Computed values

We ran r2SCAN meta-GGA on Hf₃MnRu₄ [P4/mmm, no. 123] and found that its electrons per atom (filled shells, Hf 5d) is 2.9, its band centre from the Fermi level (filled shells, Hf 5d) is -2.75 eV, its electrons per atom (filled shells, Mn 3d) is 5.5, its band centre from the Fermi level (filled shells, Mn 3d) is -2.74 eV, its electrons per atom (filled shells, Ru 4d) is 7.4 and its band centre from the Fermi level (filled shells, Ru 4d) is -2.40 eV.

When CsNiScS₃ [P2₁/m, no. 11] is calculated with r2SCAN+rVV10, the electrons per atom (filled shells, Cs 5p) is 6.0, the band centre from the Fermi level (filled shells, Cs 5p) is -8.43 eV, the electrons per atom (filled shells, Ni 3d) is 8.6, the band centre from the Fermi level (filled shells, Ni 3d) is -2.47 eV, the electrons per atom (filled shells, Sc 3d) is 1.6 and the electrons per atom (filled shells, S 3p) is 4.9.

We ran r2SCAN meta-GGA on Zr9Co7In14 [Fm-3m] and found that its electrons per atom (filled shells, Zr 4d) is 3.1, its band centre from the Fermi level (filled shells, Zr 4d) is -2.24 eV, its electrons per atom (filled shells, Co 3d) is 7.9, its band centre from the Fermi level (filled shells, Co 3d) is -1.96 eV, its electrons per atom (filled shells, In 5s) is 1.1 and its band centre from the Fermi level (filled shells, In 5s) is -5.77 eV.

When Ni₃Pd₅ [Cmmm, no. 65] is calculated with r2SCAN meta-GGA, the electrons per atom (filled shells, Ni 3d) is 8.7, the band centre from the Fermi level (filled shells, Ni 3d) is -1.99 eV, the electrons per atom (filled shells, Pd 4d) is 9.3 and the band centre from the Fermi level (filled shells, Pd 4d) is -3.05 eV.

We ran r2SCAN meta-GGA on LaIr3P2 [C2/m] and found that its electrons per atom (filled shells, P 3p) is 3.4 and its band centre from the Fermi level (filled shells, P 3p) is -5.53 eV.

We ran r2SCAN meta-GGA on HfRu₃Ga₂ [P3̄m1, no. 164] and found that its electrons per atom (filled shells, Hf 5d) is 2.8, its band centre from the Fermi level (filled shells, Hf 5d) is -2.93 eV, its electrons per atom (filled shells, Ru 4d) is 7.4, its band centre from the Fermi level (filled shells, Ru 4d) is -2.14 eV, its electrons per atom (filled shells, Ga 4s) is 1.0 and its band centre from the Fermi level (filled shells, Ga 4s) is -7.29 eV.

When NbNi₉Ge₂ [P4/mmm, no. 123] is calculated with r2SCAN meta-GGA, the electrons per atom (filled shells, Nb 4d) is 4.4, the band centre from the Fermi level (filled shells, Nb 4d) is -3.91 eV, the electrons per atom (filled shells, Ni 3d) is 8.9, the band centre from the Fermi level (filled shells, Ni 3d) is -2.36 eV, the electrons per atom (filled shells, Ge 4s) is 1.5 and the band centre from the Fermi level (filled shells, Ge 4s) is -10.11 eV.

When KNaSrBr4 [Imma] is calculated with r2SCAN+rVV10, the electrons per atom (filled shells, K 3p) is 6.0, the band centre from the valence band top (filled shells, K 3p) is -11.58 eV, the electrons per atom (filled shells, Br 4p) is 5.8 and the band centre from the valence band top (filled shells, Br 4p) is -1.02 eV.

When K2CaSi4O10 [P-1] is calculated with r2SCAN meta-GGA, the electrons per atom (filled shells, K 3p) is 6.0, the band centre from the valence band top (filled shells, K 3p) is -11.16 eV, the electrons per atom (filled shells, Si 3p) is 0.9, the band centre from the valence band top (filled shells, Si 3p) is -4.49 eV, the electrons per atom (filled shells, O 2p) is 5.2 and the band centre from the valence band top (filled shells, O 2p) is -2.51 eV.

When KAs [P212121] is calculated with r2SCAN+rVV10, the electrons per atom (filled shells, K 3p) is 6.0, the band centre from the valence band top (filled shells, K 3p) is -14.78 eV, the electrons per atom (filled shells, As 4s) is 1.7, the band centre from the valence band top (filled shells, As 4s) is -10.24 eV, the electrons per atom (filled shells, As 4p) is 3.9 and the band centre from the valence band top (filled shells, As 4p) is -2.22 eV.

When Ba₂Ag₄SbAs₃ [P4̄m2, no. 115] is calculated with r2SCAN meta-GGA, the electrons per atom (filled shells, Ba 5p) is 6.0, the band centre from the Fermi level (filled shells, Ba 5p) is -13.57 eV, the electrons per atom (filled shells, Ag 4d) is 9.8, the band centre from the Fermi level (filled shells, Ag 4d) is -4.73 eV, the electrons per atom (filled shells, Sb 5s) is 1.8 and the band centre from the Fermi level (filled shells, Sb 5s) is -9.26 eV.

We ran r2SCAN+rVV10 on Rb₂PtTeS [Imm2, no. 44] and found that its electrons per atom (filled shells, Rb 4p) is 6.0, its band centre from the valence band top (filled shells, Rb 4p) is -11.55 eV, its electrons per atom (filled shells, Pt 5d) is 9.0, its band centre from the valence band top (filled shells, Pt 5d) is -2.54 eV, its electrons per atom (filled shells, Te 5s) is 1.8 and its band centre from the valence band top (filled shells, Te 5s) is -11.01 eV.

When CuV3(PO4)6 [R3] is calculated with r2SCAN meta-GGA, the electrons per atom (filled shells, O 2p) is 4.9 and the band centre from the valence band top (filled shells, O 2p) is -3.06 eV.

When LaRh₂Cu₃ [P6/mmm, no. 191] is calculated with r2SCAN meta-GGA, the electrons per atom (filled shells, La 5d) is 2.2, the band centre from the Fermi level (filled shells, La 5d) is -3.01 eV, the electrons per atom (filled shells, La 4f) is 0.3, the band centre from the Fermi level (filled shells, La 4f) is -1.87 eV, the electrons per atom (filled shells, Rh 4d) is 8.5 and the band centre from the Fermi level (filled shells, Rh 4d) is -2.23 eV.

We ran r2SCAN meta-GGA on CaRh2In2 [P4/mbm] and found that its electrons per atom (filled shells, Rh 4d) is 8.6, its band centre from the Fermi level (filled shells, Rh 4d) is -2.13 eV, its electrons per atom (filled shells, In 5s) is 1.1, its band centre from the Fermi level (filled shells, In 5s) is -6.33 eV, its electrons per atom (filled shells, In 5p) is 2.2 and its band centre from the Fermi level (filled shells, In 5p) is -3.23 eV.

We ran r2SCAN meta-GGA on VRuPt₂ [P4/mmm, no. 123] and found that its electrons per atom (filled shells, V 3d) is 3.8, its band centre from the Fermi level (filled shells, V 3d) is -2.38 eV, its electrons per atom (filled shells, Ru 4d) is 7.3, its band centre from the Fermi level (filled shells, Ru 4d) is -2.80 eV, its electrons per atom (filled shells, Pt 5d) is 8.8 and its band centre from the Fermi level (filled shells, Pt 5d) is -4.35 eV.